When Cs2CoCrO4 (I-4) is calculated with r2SCAN+rVV10, the average volume per atom is 17.5 Å^3/atom.
We ran HSE06 on BeCN2 (P42/mmc) and found that its average volume per atom is 9.4 Å^3/atom.
We ran r2SCAN+rVV10 on CuTe (P42/mnm) and found that its bulk modulus B is 66 GPa.
When Cu3GaHfSe4 (P-43m) is calculated with r2SCAN, the calculated density is 5.71 g/cm³, the E_compound − E_competing phases is 289 meV/atom and the cohesive energy E_c is 3.93 eV per atom.